First-principles data

We ran ωB97X-D3(BJ) on the reactant complex of the gas-phase protolysis Ir(C2H4)2Cp + HCl → Ir(C2H4)2Cl + CpH (singlet) and found that its molar entropy at 298 K and 1 bar referenced to the isolated reactants is -130.6 J/(mol K) and its sum of Hirshfeld charges on the atoms of the first reactant is 0.08 e.

When the product complex for the gas-phase ligand-exchange reaction ZrCl<sub>4</sub> + AlI<sub>3</sub> → ZrCl<sub>3</sub>I + AlClI<sub>2</sub> (multiplicity: singlet) is calculated with ωB97X-D3(BJ), the molar entropy at 298 K and 1 bar referenced to the isolated reactants is -170.7 J/(mol K), the length of the additional Zr-I bond between the two reactants is 3.01 Å, the Mayer bond order of the extra zirconium–iodine bond connecting the two reactant fragments is 0.55, the length of the additional Cl-Al bond between the two reactants is 2.18 Å, the Mayer bond order of the extra chlorine–aluminum bond connecting the two reactant fragments is 0.85 and the sum of Hirshfeld charges on the atoms of the first reactant is -0.10 e.

When the reactant complex of the gas-phase abstraction HfI4 + H → HfI3 + HI (doublet) is calculated with ωB97X-D3(BJ), the molar entropy at 298 K and 1 bar referenced to the isolated reactants is -73.7 J/(mol K), the length of the additional Hf-H bond between the two reactants is 1.99 Å, the Mayer bond order of the extra hafnium–hydrogen bond connecting the two reactant fragments is 0.50, the sum of Hirshfeld charges on the atoms of the first reactant is 0.03 e and the N<sub>α</sub> − N<sub>β</sub> on the first reactant fragment is 0.72.

When the product complex of the gas-phase protolysis Mo(CH2CHCH2)Cp(CO)2 + HI → MoCpI(CO)2 + CH3CHCH2 (multiplicity: singlet) is calculated with ωB97X-D3(BJ), the molar entropy at 298 K and 1 bar referenced to the isolated reactants is -145.3 J/(mol K) and the sum of Hirshfeld charges on the atoms of the first reactant is 0.23 e.

We ran ωB97X-D3(BJ) on an intermediate species in the vapor-phase ligand exchange of MoO<sub>2</sub>Br<sub>2</sub> with Al(CH<sub>3</sub>)<sub>2</sub>Cl producing MoO<sub>2</sub>BrCl and Al(CH<sub>3</sub>)<sub>2</sub>Br (singlet, with both the reactant and the product bonds) and found that its molar entropy at 298 K and 1 bar referenced to the isolated reactants is -175.8 J/(mol K) and its sum of Hirshfeld charges on the atoms of the first reactant is 0.04 e.

We ran ωB97X-D3(BJ) (ωB97X-V for some structures) on the reactant complex of the gas-phase oxidative addition MoCp(CO)(NO) + HCl → MoHCpCl(CO)(NO) (multiplicity: singlet) and found that its molar entropy at 298 K and 1 bar referenced to the isolated reactants is -134.5 J/(mol K).

When the reactant complex of the gas-phase reaction HfCl4 + cyclo[NHSiH2NHSiH2] → Hf(cyclo[NSiH2NHSiH2])Cl3 + HCl (singlet; second reactant: a molecular model of a silazane ring of two Si; surface modeled: silicon nitride) is calculated with ωB97X-D3(BJ) (remark: a structure keeps a stray imaginary mode), the molar entropy at 298 K and 1 bar referenced to the isolated reactants is -164.9 J/(mol K).

We ran ωB97X-D3(BJ) on the reactant complex of the gas-phase oxidative addition CoCp(CO) + CH3CH2I → Co(C2H5)CpI(CO) (on the triplet surface) and found that its molar entropy at 298 K and 1 bar referenced to the isolated reactants is -154.1 J/(mol K), its sum of Hirshfeld charges on the atoms of the first reactant is -0.21 e and its N<sub>α</sub> − N<sub>β</sub> on the first reactant fragment is 1.92.